Computed values

| crystal | symmetry | theory | remark | result |
|---|---|---|---|---|
| orthorhombic Sr2ZnO3 | Pnma | PBEsol | - | directionally averaged hole effective mass (harmonic mean) 1.109 mₑ; Voigt–Reuss–Hill shear modulus 52.11 GPa; VRH-averaged elastic modulus E 132.3 GPa; polycrystalline Poisson's ratio ν (Hill average) 0.270; polycrystalline P-wave velocity 5.439 km/s |
| Ca4P2IBr | P2/m | LAK | - | directionally averaged hole effective mass (harmonic mean) 0.858 mₑ |
| tetragonal BeAg2SiO4 | I-4 | HSE06 | doubtful | directionally averaged hole effective mass (harmonic mean) 2.521 mₑ |
| trigonal MgCd3Zn2Se6 | P3m1 | r2SCAN | - | directionally averaged hole effective mass (harmonic mean) 0.387 mₑ |